Calculated properties

Q: What does r²SCAN+rVV10 give for the reaction CoCp2 → C10H9Co* + H* (by C-H scission; CoCp2 = bis(cyclopentadienyl)cobalt) at a full inhibitor layer of (dimethylamino)trimethylsilane (bound by SiMe3(NMe2) → SiC5H14N* + ½ H2; 1.9 per nm²) on bare Ru(0001) surface (1.57 nm² supercell) (remark: an unconfirmed saddle; the inhibitors move aside, over an unknown barrier)?
A: The Bader charge on the reacting Ru atom in the transition state is 0.05 e, the Bader charge on the reacting C atom in the transition state is -0.23 e and the Bader charge on the reacting H atom in the transition state is -0.01 e.

Task: estimate the r²SCAN+rVV10 result for the reaction RuCp2 → C10H9Ru* + H* (by C-H scission; RuCp2 = bis(cyclopentadienyl)ruthenium) on native-oxide model for ruthenium consisting of a disordered RuO2 layer on Ru(0001) with 3.8 OH per square nanometre (1.57 nm² supercell) (remark: one patch of a glass that a learned potential made).
Answer: Bader charge on the reacting Ru atom in the transition state 1.19 e, Bader charge on the reacting O atom in the transition state -1.00 e, Bader charge on the reacting C atom in the transition state -0.37 e and Bader charge on the reacting H atom in the transition state 0.45 e